Simulation summary

* alpha-gallium(III) nitride, Mn–P complex (Mn$_{Ga}$–P$_{N}$), charge +2, spin 1, about C3v symmetry, nucleus: P with 1 Mn at 2.16 Å and 3 Ga at 2.27 Å, part of the defect, 2.16 Å from the atom with the most spin: PBEsol on HSE06 geometries (remark: the isotropic part lacks core polarization; in a test radical the isotropic part was over 25% off the all-electron value) isotropic component of the phosphorus-31 hyperfine tensor -27.4 MHz, anisotropic part of the ³¹P hyperfine tensor, (A∥ − a$_{iso}$)/2 -14.1 MHz
* cubic indium(III) phosphide in F$\bar{4}$3m, cubic, N–vacancy complex (N$_{P}$–V$_{In}$), charge -2, spin 1/2, about Cs symmetry, nucleus: P with 4 In at 2.56 to 2.58 Å, 4.06 Å from the atom with the most spin, mean of 2 alike: r2SCAN on HSE06 geometries (remark: the isotropic part lacks core polarization) isotropic component of the phosphorus-31 hyperfine tensor 42.0 MHz, anisotropic part of the ³¹P hyperfine tensor, (A∥ − a$_{iso}$)/2 15.5 MHz
* zinc-blende gallium(III) phosphide, Cd–vacancy complex (Cd$_{Ga}$–V$_{P}$), charge +1, spin 1/2, about Cs symmetry, nucleus: P with 4 Ga at 2.36 to 2.37 Å, 5.8 Å from the atom with the most spin, mean of 2 alike: HSE06 (remark: this charge is never the stable one; the isotropic part lacks core polarization) isotropic component of the phosphorus-31 hyperfine tensor 14.4 MHz, anisotropic part of the ³¹P hyperfine tensor, (A∥ − a$_{iso}$)/2 1.57 MHz
* zircon-type hafnium orthosilicate, P–P complex (P$_{Si}$–P$_{Si}$), charge -1, spin 1/2, about C1 symmetry, nucleus: P with 3 O at 1.55 to 1.58 Å and 1 P at 2.23 Å, part of the defect, 2.23 Å from the atom with the most spin: PBEsol on HSE06 geometries (remark: this charge is never the stable one; the isotropic part lacks core polarization; in a test radical the isotropic part was over 25% off the all-electron value) isotropic component of the phosphorus-31 hyperfine tensor 558 MHz, anisotropic part of the ³¹P hyperfine tensor, (A∥ − a$_{iso}$)/2 24.6 MHz